crystal & system & method & remark & result \\
\hline
α-cristobalite SiO2(101) with 4.9 single silanols per nm² & surface O atom (bonded to Si, and to Ta of the adsorbate; 0.3 Å below the adsorbate-free surface's top heavy atom) beside the adsorbed product of the step Ta-O-H* + HfCl4 → Ta-O-HfCl3* + HCl (earlier: TaCl5 binds at O-H and loses Cl as HCl, then H2O replaces the grafted group's Cl with OH, releasing HCl (four times)), coverage 0.61 per nm² & HSE06 ΔSCF on r²SCAN+rVV10 geometries & its lab check passed, but had no case like this; the product may have lower forms & O 1s XPS peak position on a binding-energy scale zeroed at the adsorbate-free surface's vacuum level and calibrated with one measured line 537.28 eV; ΔE_B(O 1s) relative to the substrate line -0.67 eV \\
amorphous InGaZnO4 with 6.9 OH per nm² & surface O atom (bonded to 2 Zn, and to Si of the adsorbate; accepting an H bond from O; 0.8 Å below the adsorbate-free surface's top heavy atom) beside intact adsorbed SiF4, coverage 0.86 per nm² & r²SCAN ΔSCF on r²SCAN+rVV10 geometries & its lab check passed, but had no case like this; one small patch, and a learned potential made the glass; the surface is metastable, as it has a lower form; a bond of the surface opens & O 1s XPS peak position on a binding-energy scale zeroed at the adsorbate-free surface's vacuum level and calibrated with one measured line 536.26 eV; ΔE_B(O 1s) relative to the substrate line 1.72 eV; initial-state contribution to the O 1s core-level shift relative to the substrate peak 0.66 eV; final-state term of ΔE_B(O 1s) relative to the substrate peak 1.06 eV \\
amorphous HfO2 with a surface OH density of 6.7 nm⁻² & surface O atom (bonded to H and Hf, and to C of the adsorbate; donating an H bond to O; 0.4 Å below the adsorbate-free surface's top heavy atom) beside intact adsorbed butanal, coverage 0.84 per nm² & HSE06 ΔSCF on r²SCAN+rVV10 geometries & its lab check passed, but had no case like this; one small patch, and a learned potential made the glass; a bond of the surface opens & O 1s XPS peak position on a binding-energy scale zeroed at the adsorbate-free surface's vacuum level and calibrated with one measured line 537.54 eV; ΔE_B(O 1s) relative to the substrate line 3.19 eV \\
hydroxylated alpha-phase Al2O3 (0001) with 15.3 × 10¹⁴ bridging OH groups per cm² & surface O atom (bonded to H and 2 Al, and to Hf of the adsorbate; donating 2 H bonds to O; level with the adsorbate-free surface's top heavy atom; one of 3 alike) beside intact adsorbed HfF4, coverage 0.73 per nm² & r²SCAN ΔSCF on r²SCAN+rVV10 geometries & its lab check passed, but had no case like this & O 1s XPS peak position on a binding-energy scale zeroed at the adsorbate-free surface's vacuum level and calibrated with one measured line 535.95 eV; ΔE_B(O 1s) relative to the substrate line 1.71 eV; initial-state contribution to the O 1s core-level shift relative to the substrate peak 1.10 eV; final-state term of ΔE_B(O 1s) relative to the substrate peak 0.61 eV \\
clean (111) surface of iridium & O atom (bonded to H and C, and to Ir of the surface; donating an H bond to O) of intact adsorbed hexafluoroacetylacetone (enol), coverage 0.98 per nm² & PBEsol ΔSCF on r²SCAN+rVV10 geometries & its lab check passed, but had no case like this & binding energy E_b of the oxygen 1s level with respect to the Fermi energy after calibration to one experimental line 532.23 eV \\
half-monolayer (2×1) phase of O in triply coordinated sites on Mo(110) & surface O atom (bonded to 3 Mo, and to Si of the adsorbate; 0.3 Å above the adsorbate-free surface's top heavy atom) beside reacted SiCl4 (split into Cl3Si (on O) and Cl (on Mo)), coverage 0.89 per nm² & RPBE ΔSCF on r²SCAN+rVV10 geometries & its lab check passed, but had no case like this; other products may be lower & binding energy E_b of the oxygen 1s level with respect to the Fermi energy after calibration to one experimental line 531.87 eV \\